Computed values

## Sr2H2IBr (P4mm)
r2SCAN+rVV10 results
change of the mean refractive index with pressure: 23.72 10⁻³ per GPa
largest stress-optic coefficient: 8.15 per TPa
largest acousto-optic figure of merit for longitudinal sound: 37.8 10⁻¹⁵ s³/kg
largest Brillouin figure n⁷p²/ρv: 299.5 10⁻⁹ m² s/kg

## orthorhombic SrIBr (#62)
r2SCAN+rVV10 results
change of the mean refractive index with pressure: 18.79 10⁻³ per GPa
largest stress-optic coefficient: 8.74 per TPa
largest acousto-optic figure of merit for longitudinal sound: 13.8 10⁻¹⁵ s³/kg
largest Brillouin figure n⁷p²/ρv: 244.2 10⁻⁹ m² s/kg

## monoclinic Tl2MoO4 (#5)
r2SCAN+rVV10 results
change of the mean refractive index with pressure: 44.62 10⁻³ per GPa
largest stress-optic coefficient: 51.63 per TPa
largest acousto-optic figure of merit for longitudinal sound: 166.9 10⁻¹⁵ s³/kg
largest Brillouin figure n⁷p²/ρv: 1048.8 10⁻⁹ m² s/kg

## orthorhombic Li3Au2I5 (#20)
r2SCAN+rVV10 results
change of the mean refractive index with pressure: 72.68 10⁻³ per GPa
largest stress-optic coefficient: 110.23 per TPa
largest acousto-optic figure of merit for longitudinal sound: 248.2 10⁻¹⁵ s³/kg
largest Brillouin figure n⁷p²/ρv: 1760.5 10⁻⁹ m² s/kg

## orthorhombic Cs2LiAlAs2 (#72)
PBEsol results
change of the mean refractive index with pressure: 34.77 10⁻³ per GPa
largest stress-optic coefficient: 37.86 per TPa
largest acousto-optic figure of merit for longitudinal sound: 120.42 10⁻¹⁵ s³/kg
largest Brillouin figure n⁷p²/ρv: 826.9 10⁻⁹ m² s/kg

## orthorhombic Sr3H3I2Br (#25)
r2SCAN+rVV10 results
change of the mean refractive index with pressure: 31.63 10⁻³ per GPa
largest stress-optic coefficient: 14.18 per TPa
largest acousto-optic figure of merit for longitudinal sound: 64.2 10⁻¹⁵ s³/kg
largest Brillouin figure n⁷p²/ρv: 402.6 10⁻⁹ m² s/kg

## rhombohedral Ba2NH (#166)
r2SCAN+rVV10 results
change of the mean refractive index with pressure: 30.47 10⁻³ per GPa
largest stress-optic coefficient: 69 per TPa
largest acousto-optic figure of merit for longitudinal sound: 72.1 10⁻¹⁵ s³/kg
largest Brillouin figure n⁷p²/ρv: 3686.3 10⁻⁹ m² s/kg

## triclinic Pb3V2O8 (#2)
r2SCAN results
change of the mean refractive index with pressure: 28.64 10⁻³ per GPa
largest acousto-optic figure of merit for longitudinal sound: 63.39 10⁻¹⁵ s³/kg
largest Brillouin figure n⁷p²/ρv: 872.7 10⁻⁹ m² s/kg

## orthorhombic CsBaSb (#62)
r2SCAN+rVV10 results
change of the mean refractive index with pressure: 33.15 10⁻³ per GPa
largest stress-optic coefficient: 43.98 per TPa
largest acousto-optic figure of merit for longitudinal sound: 74.1 10⁻¹⁵ s³/kg
largest Brillouin figure n⁷p²/ρv: 512.9 10⁻⁹ m² s/kg

## CsRbAu2 (R-3m)
r2SCAN+rVV10 results
change of the mean refractive index with pressure: 80.81 10⁻³ per GPa
largest acousto-optic figure of merit for longitudinal sound: 239.47 10⁻¹⁵ s³/kg
largest Brillouin figure n⁷p²/ρv: 882.3 10⁻⁹ m² s/kg

## trigonal RbInMo2O8 (#147)
r2SCAN+rVV10 results
change of the mean refractive index with pressure: 41.43 10⁻³ per GPa
largest stress-optic coefficient: 13.58 per TPa
largest acousto-optic figure of merit for longitudinal sound: 21.9 10⁻¹⁵ s³/kg
largest Brillouin figure n⁷p²/ρv: 327.6 10⁻⁹ m² s/kg

## demicheleite-(Cl) (BiSCl) (Pnma)
r2SCAN+rVV10 results
change of the mean refractive index with pressure: 75.67 10⁻³ per GPa
largest stress-optic coefficient: 103.68 per TPa
largest acousto-optic figure of merit for longitudinal sound: 539.9 10⁻¹⁵ s³/kg
largest Brillouin figure n⁷p²/ρv: 5546 10⁻⁹ m² s/kg